Computed values

Task: estimate the r²SCAN result for NiFeV4O12 [P2/m].
Answer: share of the equilibrium shape on its main form of face 24 %, flatness of the equilibrium shape 1.399 and elongation of the equilibrium shape 1.03

Q: What does r2SCAN+rVV10 give for Ag6Cd2Sn [#2] (remark: 36% if the elements aren't told apart)?
A: The share of the equilibrium shape on its main form of face is 15 %.

Q: What does r2SCAN+rVV10 give for Au7Zn [#12] (remark: 38% if the elements aren't told apart)?
A: The share of the equilibrium shape on its main form of face is 25 %.

Task: estimate the r²SCAN result for Mn3CoSi4 [R3] (remark: 55% if the elements aren't told apart).
Answer: share of the equilibrium shape on its main form of face 27 %

Q: What does r²SCAN give for HfTa2C3 [Immm] (remark: 100% if the elements aren't told apart)?
A: The share of the equilibrium shape on its main form of face is 66.8 %.

Q: What does r²SCAN give for Fe3Co7 [#12] (remark: 74% if the elements aren't told apart)?
A: The share of the equilibrium shape on its main form of face is 27 %.

Q: What does r²SCAN give for Fe5Ni2 [#139] (remark: 32% if the elements aren't told apart)?
A: The share of the equilibrium shape on its main form of face is 17 %.

Task: estimate the r²SCAN result for Fe6CoGa [#123] (remark: 37% if the elements aren't told apart).
Answer: share of the equilibrium shape on its main form of face 21 %

Q: What does r²SCAN give for FeCo6Ga3 [#11] (remark: 31% if the elements aren't told apart)?
A: The share of the equilibrium shape on its main form of face is 22 %.

Task: estimate the r2SCAN+rVV10 result for Mg2ZnS3 [#9].
Answer: share of the equilibrium shape on its main form of face 33 % and sphericity of the equilibrium shape 0.904

Q: What does r²SCAN give for RhCu4 [#166] (remark: 59% if the elements aren't told apart)?
A: The share of the equilibrium shape on its main form of face is 42 %.

Task: estimate the r²SCAN result for MgHf4N5 [#87] (remark: 96% if the elements aren't told apart).
Answer: share of the equilibrium shape on its main form of face 63 %